DFT results

At the PBEsol level, Mg-site In (7-fold site) in Mg$_4$PdZn$_2$ in R$\bar{3}$m (1 in 16) shows a density of states within about 0.4 eV of the Fermi level of 0.331 states/eV per atom.
According to PBEsol, Co$_2$Zr$_2$TiGe$_4$ in Cm has a density of states within about 0.4 eV of the Fermi level of 0.644 states/eV per atom and an energy of mixing from Co2Ti3Ge4 and Co2Zr3Ge4 in the C2/m structure of -9.371 meV/atom.
According to LDA, a neutral In-site vacancy (6-fold site) in CaMg$_6$In$_4$ in P$\bar{6}$m2 (33-atom cell) has a density of states within about 0.4 eV of the Fermi level of 0.364 states/eV per atom.
At the PBEsol level, a neutral Si-site vacancy (next to 4 Fe) in Sr$_4$Fe$_3$IrSi$_4$ in P$\bar{4}$m2 (24-atom cell) shows a density of states within about 0.4 eV of the Fermi level of 0.859 states/eV per atom, a spin polarisation near the Fermi level of -11.78 % and a largest spin moment on one atom of 1.436 μB.
At the LDA level, MgZnPt$_3$Si in R3m shows a density of states within about 0.4 eV of the Fermi level of 0.253 states/eV per atom.
At the GAM level, a neutral Mg-site vacancy (site 1 of 2) in Mg$_3$AgIn$_{12}$ in P4/mmm (32-atom cell) shows a density of states within about 0.4 eV of the Fermi level of 0.448 states/eV per atom.
At the r2SCAN+D3(BJ)-ATM level, Au-site Hg (site 2 of 3) in Au$_5$Cu$_6$Zn in Immm (1 in 15) shows a density of states within about 0.4 eV of the Fermi level of 0.281 states/eV per atom.
According to PBEsol, ordered Ta$_{0.75}$Nb$_{0.25}$Pt$_3$ in Fmm2 has a density of states within about 0.4 eV of the Fermi level of 0.551 states/eV per atom and an energy of mixing from TaPt3 and NbPt3 in the Pmmn structure of -0.206 meV/atom.
At the HSE06 level, Nb$_8$RhCo$_2$Sb$_4$ in I$\bar{4}$2m shows a density of states within about 0.4 eV of the Fermi level of 0.550 states/eV per atom.
At the r2SCAN+rVV10 level, a neutral C-site vacancy (next to 3 Hf, 2 Nb and 1 Ta) in Hf$_3$Ta$_2$NbC$_6$ in P$\bar{1}$ (24-atom cell) shows a density of states within about 0.4 eV of the Fermi level of 0.283 states/eV per atom.
According to PBEsol, neutral Ga on the N site in ordered Sc$_2$In$_{0.5}$Ga$_{0.5}$N in P$\bar{6}$m2 (32-atom cell) has a density of states within about 0.4 eV of the Fermi level of 0.591 states/eV per atom.
According to BLYP, ordered Ta$_{0.5}$Nb$_{0.5}$SiP in P4mm has a density of states within about 0.4 eV of the Fermi level of 0.230 states/eV per atom.